Calculated properties

Compound  Symmetry  System  Functional  Remark  Result  experiment
TiIrO4  Cmmm  -  SevenNet-l3i5 (machine-learned potential)  -  bulk modulus 233 GPa  -
SnGeSi4  Imm2  -  DFT (LDA)  -  mean electron effective mass 0.28 m_e  -
Pd2Pt4Ge3 (010) surface  Amm2  11.5 Å slab  DFT-PBE  -  mean distance to the nearest neighbour 2.504 Å; distance between the film's outermost nuclei 9.918 Å; shortest distance between two atoms 2.403 Å  -
InGaAl2N4  Pm  Ge substituting for Al (site 2 of 2), 1 in 8  DFT-PBE  -  substitution energy 3.70 eV  -
orthorhombic Cu2MnGeS4  -  -  HSEsol  -  net magnetic moment 0.62 μB/atom  -
CoCu3  C2/c  (001) surface, 3.5 Å film  DFT-PBE  doubtful: it includes the strain energy of another functional's geometry  surface energy 2.09 J/m2  -
Mg3Zn2Cd3S8  Pm  -  DFT-HSE06  -  calculated band gap 3.18 eV  -
zincblende CdTe (110) surface  -  9.1 Å slab  DFT-r2SCAN  -  calculated smallest direct gap 1.859 eV  bulk CdTe (sphalerite, F-43m): band gap = 1.5 eV (at Γ)
ZrNCl  R-3m  Cl-site O, 1 out of 8  PBE+D3(BJ)  -  substitution energy 1.04 eV  -
Ba2ZnCdO2Se2  Pm  -  DFT-PBE  -  hole mass (harmonic mean over directions) 0.519 m_e  -
AlGa2PAs2 (100) surface  Imm2  4.0 Å slab  HSE06@PBE  -  ionization energy 5.91 eV  -
TiTaAl2  Pmmm  (110) surface, 4.6 Å film  DFT-r2SCAN  doubtful: it includes the strain energy of another functional's geometry  surface energy 1.97 J/m2  -
monoclinic InGaO3 (100) surface  C2/m  6.3 Å slab  DFT (LDA)  doubtful: it includes the strain energy of another functional's geometry  surface energy 0.70 J/m2  -
Fe3Co2Ni  P4/mmm  -  SevenNet-l3i5 (machine-learned potential)  -  shear modulus (Hill average) 88.41 GPa; Young's modulus (Hill average) 230.6 GPa; elastic constant C11 247.8 GPa; elastic constant C12 141.1 GPa; elastic constant C13 182.6 GPa; elastic constant C33 287.0 GPa  -
ZrNiGe2 (100) surface  Pmn2_1  5.9 Å slab  DFT-PBEsol  doubtful: it includes the strain energy of another functional's geometry  surface energy 1.49 J/m2  -
GeSi3O8  Cmmm  -  DFT-PBE  -  lattice constant a 6.051 Å; lattice constant b 6.103 Å; lattice constant c 5.495 Å  -
CoPd  -  film, in (11-20) orientation,, around 8 angstroms thick, outermost palladium swapped out for copper  DFT-PBE  -  work function 4.41 eV  -
W3MoS4Se4  Pm  -  optB88-vdW  -  calculated widest gap near the Fermi level 0.803 eV; calculated gap between filled and empty levels 0.803 eV  -
Sc2InAlGaN5  C2/m  -  DFT (LDA)  doubtful: it includes the strain energy of another functional's geometry  formation energy -1.30 eV/atom  -
Al6C3SeS2  -  (10-10) film, about 10 Å thick ({11-20} on the underlying hexagonal axes)  HSE06@PBE  -  calculated band gap 2.42 eV  -
CoNiAl  P3m1  neutral Ni vacancy, 27-atom cell  DFT-PBEsol  -  density of states within about 0.4 eV of the Fermi level 1.025 states/eV per atom; spin polarisation near the Fermi level -34.14 %; largest spin moment on one atom 1.215 μB  -
Al3GaSb3As  R3m  -  revPBE  -  formation energy -0.24 eV/atom  -
ε-Mn (0001) surface  -  8.0 Å slab  DFT-r2SCAN  doubtful  density of states within about 0.2 eV of the Fermi level 0.975 states/eV per atom  -
CuAl7 (010) surface  Cmmm  17.3 Å slab  DFT-PBE  -  calculated band gap 0.00 eV  -